First-principles data

1. clean Si(111)-2×2 with adatoms, reaction Si2H6(g) → SiH3* + SiH3* (dissociative adsorption; SiH3 goes to the Si adatom and SiH3 to the Si rest atom) at an adatom and the nearest rest atom (bare Si and bare Si), 1.54 nm² cell: r²SCAN+rVV10 (remark: not checked against measurements) pre-reaction adsorption energy, negative when bound -0.36 eV, reaction energy relative to the separated reactants -2.16 eV
2. amorphous HfAl2O5, reaction Al-O + NH3 → Al-NH2 + H-O of one molecule with one Al-O bond, at one 1.85 Å bond picked as typical, with the attacked Al bonded to 5 O, and the leaving O to 3 Al at angles of 100° and 131° to the bond: transition-state theory on r²SCAN+rVV10 (remark: not checked against measurements; a learned potential made the glass; other bonds change too; the search is unsure in glasses with a metal; includes the molecule's move from another atom, where it may react more easily; rough, as the saddle's unstable mode wasn't resolved; no tunnelling or back reaction) lg k at 400 °C (rate constant k in s⁻¹, reactant molecule already beside the bond) -0.3, lg k at 900 °C (rate constant k in s⁻¹, reactant molecule already beside the bond) 5.6
3. decomposition of adsorbed W(CO)6 to adsorbed W(CO)5 and adsorbed CO on the W(110) surface: harmonic transition-state theory on rev-vdW-DF2 (remark: this method missed its lab check on barriers; the path may rise further; only an estimate, as no saddle converged) log10 of the forward rate constant in s⁻¹ at 200 °C 7.8, log10 of the forward rate constant in s⁻¹ at 300 °C 8.4, log10 of the forward rate constant in s⁻¹ at 400 °C 8.9, base-10 logarithm of the per-site reverse rate constant in s⁻¹ at 300 °C and unit coverages -40.9, log10 γ at 300 °C, γ = reaction probability per gas-surface collision -5.6
4. InGaZnO4 (space group P2/m, #10), pair made of an aluminum atom occupying a zinc lattice site and a vacant zinc site (AlZn–VZn), Ga and Zn ordered in rows, charge 0, spin 1/2, about C1 symmetry, nucleus: O with 3 In at 2.10 Å, 3.1 Å from the atom with the most spin: r²SCAN on HSE06 geometries (remark: this charge is never the stable one; in a test radical the isotropic part was over 25% off the all-electron value) ¹⁷O Fermi contact term -14.1 MHz, anisotropic ¹⁷O hyperfine coupling constant b (A∥ = a + 2b) -11.3 MHz
5. monoclinic (P21/c) HfO2 with Be on 3.12% of the cation sites and compensating vacancies on 1.56% of the O sites, clamped to the polar phase's (111) plane at +2% biaxial strain, in its own lowest orientation, one quasi-random Hf31BeO63 cell: DFT-LDA (remark: not checked against measurements) calculated Eg (counting any defect levels) 3.66 eV
6. gaseous Ru(dmbd)(CO), name: carbonyl(2,3-dimethylbutadiene)ruthenium: PBE0-D3(BJ)//ωB97X-D3(BJ) (remark: not checked against measurements) ionization energy without geometry relaxation 7.27 eV, ionization energy (adiabatic) 6.71 eV, EA (vertical) 0.45 eV, electron affinity (adiabatic) 0.77 eV, negative-ion vertical detachment energy 0.99 eV
7. V2B3 (space group Cmcm, #63): DFT (PBEsol) (remark: not checked against measurements) ballistic conductance per unit area across the (111) plane 0.778 ×10¹⁵ S/m², orientation-averaged ballistic conductance per unit area 0.748 ×10¹⁵ S/m²
8. electron ionization of gaseous CdF with loss of a neutral fluorine atom to leave Cd⁺ + 2e⁻: r²SCAN-D4//ωB97X-D3(BJ) (remark: not checked against measurements) reaction threshold energy from thermochemistry at 0 K 11.58 eV
9. splitting of chemisorbed SiBr2I2 into adsorbed SiBr2I and an iodine adatom on Si-terminated MoSi2(112) with the tetragonal structure: harmonic transition-state theory on RPBE//rev-vdW-DF2 (remark: an adsorbate has partly split) log10 of the forward rate constant in s⁻¹ at 200 °C 9.8, log10 of the forward rate constant in s⁻¹ at 300 °C 10.3, log10 of the forward rate constant in s⁻¹ at 400 °C 10.6
10. AlN(0001) with 0.75 ML NH2 + 0.25 ML NH3 on the surface Al atoms, reaction Mo(cht)(CO)3 → Mo(cht)(CO)2* + CO (Mo(cht)(CO)3 = tricarbonyl(cycloheptatriene)molybdenum), 1.00 nm² of surface per supercell: r²SCAN+rVV10 (remark: the polar slab has an unscreened field) dTS(Mo–N) of the bond formed in the reaction 3.01 Å, dTS(Mo–C) of the bond cleaved in the reaction 2.76 Å, lower limit of the transition-state imaginary frequency 97 cm⁻¹, zero-point energy correction to the transition-state energy relative to the separated reactants -0.03 eV
11. the gas-phase ion-pair formation e⁻ + InFI → InF⁺ + I⁻ + e⁻: PBE0-D3(BJ)//ωB97X-D3(BJ) (remark: not checked against measurements) reaction threshold energy from thermochemistry at 0 K 7.80 eV
12. alpha-quartz SiO2 (space group P3_221, #154), pair made of a carbon atom occupying a silicon lattice site and a vacant silicon site (CSi–VSi), charge -3, spin 1/2, about C1 symmetry, nucleus: O with 1 Si at 1.60 Å, with the most spin: HSE06 hybrid DFT (remark: HSE06, which gave the structure, may spread the hole too far) ¹⁷O HFC principal value Aii (lowest in magnitude) 8.64 MHz, ¹⁷O HFC principal value Aii (second largest in magnitude) 10.8 MHz, largest-magnitude principal value of the ¹⁷O hyperfine tensor -271 MHz, core correction A1c to the ¹⁷O Fermi-contact hyperfine coupling 78.7 MHz
13. amorphous In-Ga-Zn-O (In:Ga:Zn = 1:1:2), Zn atom (neighbours O at 1.92, 1.97 and 2.04 Å; H at 1.67 Å; nearest metal In at 3.07 Å; 1.67 Å from the defect) at an O vacancy holding one H (charge -1; as H on metal; the missing O was bonded to 3 In and 1 Zn; nearest metals Zn at 1.9 Å, In at 2.2 Å, In at 2.6 Å, In at 3.1 Å and Zn at 3.7 Å): r2SCAN meta-GGA (remark: not checked against measurements; a learned potential made the glass; metals trap two of the electrons, and in HSE06 such forms are almost never as stable as charge +1; includes a lasting rearrangement of the glass; without the cell's charged background, about 0.2 eV higher per unit of positive charge; with the core hole its sign may differ) ΔEB(Zn 1s, initial state) with respect to the pristine-film Zn average 0.59 eV, initial-state zinc 1s core-electron binding energy minus that of the same atom without the defect 0.52 eV
14. clean (111) facet of Cu2O, ordered monolayer of the phosphonic acid C6H2F5O3P (R-PO(OH)2 → RPO3H* + H*, R = pentafluorophenyl, H* on a surface anion): optB88-vdW on rev-vdW-DF2 geometries (remark: this kind of calculation missed its lab check; a non-stoichiometric surface may be more stable; at one density or more, includes a rearrangement of the surface; at one density or more, a proton has passed between the heads, so the equation gives their average form) packing density with the lower energy per molecule (2.15 vs. 3.23) 3.23 molecules/nm²
15. clean tetragonal SrTiO3(001) with SrO as the outermost layer, etch step CH3Cl(g) → CH3 (on 1 O and 1 Sr) + Cl (on 2 Sr) (CH3Cl breaking its C-Cl bond), periodic surface cell, 1.21 nm² in area: transition-state theory on RPBE//r²SCAN+rVV10 (remark: not checked against measurements) log10 r (r in s⁻¹ per free site) from the gas phase at 1 Torr, 25 °C -18.1, log10 r (r in s⁻¹ per free site) from the gas phase at 1 Torr, 250 °C -9.5, log10 r (r in s⁻¹ per free site) from the gas phase at 1 Torr, 600 °C -4.6
16. surface step AlI3* + CuI* → AlI4* + Cu* on the aluminum-terminated (001) face of θ-CuAl2: rev-vdW-DF2 (remark: this method puts whole depositions too far uphill; an adsorbate has partly split; the surface itself rearranges) reaction energy with each species adsorbed separately 0.25 eV